DD-RSH-CAM gives Mg replacing Sc in Ga3 N4 Sc1 [Cm] (remark: further charges may be stable) a zero-phonon line for electron capture in charge state 0 of 2.77 eV, a relaxation energy E_rel (electron capture, initial charge 0) of 0.64 eV, a mean phonon energy Eph for capture of an electron by the 0 charge state of 62 meV, a lower limit on the Huang–Rhys factor for electron capture by a center of charge 0 of 10.3, a classical barrier for electron capture by multiphonon emission at a center of charge 0 of 1.76 eV and an emission peak energy for radiative electron capture in charge state 0 of 2.13 eV.
r²SCAN with HSE06 band edges predicts that a La vacancy in La4 O7 Se3 Si2 [I41/amd] (16h position, fractional coordinates 0, 0.01, 0.33) (remark: further charges may be stable) has a zero-phonon line for electron capture in charge state -2 of 2.28 eV, a relaxation energy E_rel (electron capture, initial charge -2) of 0.59 eV, a mean phonon energy Eph for capture of an electron by the -2 charge state of 27 meV, a lower limit on the Huang–Rhys factor for electron capture by a center of charge -2 of 21.9, a classical barrier for electron capture by multiphonon emission at a center of charge -2 of 1.22 eV and an emission peak energy for radiative electron capture in charge state -2 of 1.69 eV.
r²SCAN with HSE06 band edges gives C replacing N in N3 Nb1 Sr2 [C2/c] (site multiplicity 4, Wyckoff letter e, coordinates 0 0.59 0.25) a zero-phonon line for electron capture in charge state 0 of 2.44 eV, a relaxation energy E_rel (electron capture, initial charge 0) of 0.36 eV, a mean phonon energy Eph for capture of an electron by the 0 charge state of 68 meV, a lower limit on the Huang–Rhys factor for electron capture by a center of charge 0 of 5.3, a classical barrier for electron capture by multiphonon emission at a center of charge 0 of 3.04 eV and an emission peak energy for radiative electron capture in charge state 0 of 2.09 eV.
HSE06 gives Co replacing Si in 8H-SiC (2b position, fractional coordinates 1/3, 2/3, 0.12) (remark: further charges may be stable) a ZPL energy for hole capture by the -1 charge state of 1.37 eV, a Franck-Condon shift dFC for capture of a hole by a center of charge -1 of 0.27 eV, a mean phonon energy ħω for hole capture at q = -1 of 87 meV, a lower limit on the Huang–Rhys factor for hole capture by a center of charge -1 of 3.1, a classical barrier ΔEb for non-radiative hole capture in the -1 charge state of 1.10 eV and an Eem (radiative h⁺ capture, initial charge -1) of 1.10 eV.
r²SCAN+rVV10 with HSE06 band edges predicts that antisite S on the Sb sublattice in P1 S4 Sb1 [P-1] (Wyck. 2i, x/a = 0.14, y/b = 0.98, z/c = 0.34) has a zero-phonon line for electron capture in charge state 0 of 1.92 eV, a relaxation energy E_rel (electron capture, initial charge 0) of 0.72 eV, a mean phonon energy Eph for capture of an electron by the 0 charge state of 34 meV, a lower limit on the Huang–Rhys factor for electron capture by a center of charge 0 of 21.1, a classical barrier for electron capture by multiphonon emission at a center of charge 0 of 0.50 eV and an emission peak energy for radiative electron capture in charge state 0 of 1.20 eV.
r²SCAN+rVV10 with HSE06 band edges gives Li replacing Sr in Al1 As3 Sr3 [Cmce] (on the 8f position with (x, y, z) = (0, 0.17, 0.15)) (remark: further charges may be stable) a zero-phonon line for electron capture in charge state 0 of 1.29 eV, a relaxation energy E_rel (electron capture, initial charge 0) of 0.27 eV, a mean phonon energy Eph for capture of an electron by the 0 charge state of 23 meV, a lower limit on the Huang–Rhys factor for electron capture by a center of charge 0 of 11.5, a classical barrier for electron capture by multiphonon emission at a center of charge 0 of 0.99 eV and an emission peak energy for radiative electron capture in charge state 0 of 1.03 eV.
r²SCAN+rVV10 with HSE06 band edges predicts that C on As's site in SrCaMgSbAs [Cmc21] has a zero-phonon line for electron capture in charge state 0 of 1.04 eV, a relaxation energy E_rel (electron capture, initial charge 0) of 0.33 eV, a mean phonon energy Eph for capture of an electron by the 0 charge state of 24 meV, a lower limit on the Huang–Rhys factor for electron capture by a center of charge 0 of 13.3, a classical barrier for electron capture by multiphonon emission at a center of charge 0 of 0.39 eV and an emission peak energy for radiative electron capture in charge state 0 of 0.71 eV.
r²SCAN with HSE06 band edges gives Mg on Ti's site in Mg6TiO8 [Fm-3m] (remark: further charges may be stable) a zero-phonon line for electron capture in charge state -1 of 3.12 eV, a relaxation energy E_rel (electron capture, initial charge -1) of 1.17 eV, a mean phonon energy Eph for capture of an electron by the -1 charge state of 66 meV, a lower limit on the Huang–Rhys factor for electron capture by a center of charge -1 of 17.7, a classical barrier for electron capture by multiphonon emission at a center of charge -1 of 0.81 eV and an emission peak energy for radiative electron capture in charge state -1 of 1.95 eV.
r²SCAN+rVV10 with HSE06 band edges predicts that a Mg vacancy in zinc blende MgSe (remark: further charges may be stable) has a zero-phonon line for electron capture in charge state -1 of 1.35 eV, a relaxation energy E_rel (electron capture, initial charge -1) of 0.59 eV, a mean phonon energy Eph for capture of an electron by the -1 charge state of 31 meV, a lower limit on the Huang–Rhys factor for electron capture by a center of charge -1 of 19.5, a classical barrier for electron capture by multiphonon emission at a center of charge -1 of 0.24 eV and an emission peak energy for radiative electron capture in charge state -1 of 0.76 eV.
r²SCAN with HSE06 band edges gives antisite Mg on the Si sublattice in clinoenstatite (MgSiO3) (site multiplicity 4, Wyckoff letter e, coordinates 0.05 0.16 0.82) a zero-phonon line for electron capture in charge state -1 of 3.78 eV, a relaxation energy E_rel (electron capture, initial charge -1) of 1.25 eV, a mean phonon energy Eph for capture of an electron by the -1 charge state of 70 meV, a lower limit on the Huang–Rhys factor for electron capture by a center of charge -1 of 18.0, a classical barrier for electron capture by multiphonon emission at a center of charge -1 of 1.28 eV and an emission peak energy for radiative electron capture in charge state -1 of 2.53 eV.
r²SCAN with HSE06 band edges predicts that Eu replacing Zn in Mg1 S2 Zn1 [P-4m2] has a zero-phonon line for electron capture in charge state +1 of 2.66 eV, a relaxation energy E_rel (electron capture, initial charge +1) of 0.25 eV, a mean phonon energy Eph for capture of an electron by the +1 charge state of 36 meV, a lower limit on the Huang–Rhys factor for electron capture by a center of charge +1 of 6.9, a classical barrier for electron capture by multiphonon emission at a center of charge +1 of 5.77 eV and an emission peak energy for radiative electron capture in charge state +1 of 2.41 eV.
r²SCAN with HSE06 band edges gives the H interstitial in In2 Mo1 O6 [P42/mnm] (remark: further charges may be stable; Its formation energy is below zero at every Fermi level, so either the crystal takes up this defect in bulk, or a competing phase that would limit it isn't listed) a ZPL energy for hole capture by the 0 charge state of 2.14 eV, a Franck-Condon shift dFC for capture of a hole by a center of charge 0 of 0.57 eV, a mean phonon energy ħω for hole capture at q = 0 of 82 meV, a lower limit on the Huang–Rhys factor for hole capture by a center of charge 0 of 6.9, a classical barrier ΔEb for non-radiative hole capture in the 0 charge state of 1.09 eV and an Eem (radiative h⁺ capture, initial charge 0) of 1.57 eV.